Computed values

monoclinic As3 Na5 Si1 (P2_1/c, monoclinic) was studied in r2SCAN meta-GGA, where its hydrostatic bulk modulus equals 29.6 GPa.
Y5Ir2In (I4/mcm) was studied in r2SCAN meta-GGA, where its hydrostatic bulk modulus equals 63.9 GPa.
cubic Au1 Ca2 Sb1 (Fm-3m, cubic) was studied in r²SCAN+rVV10, where its hydrostatic bulk modulus equals 51.2 GPa.
cubic Al16 Rh7 Zr6 (Fm-3m, cubic) was studied in r2SCAN meta-GGA, where its hydrostatic bulk modulus equals 153 GPa.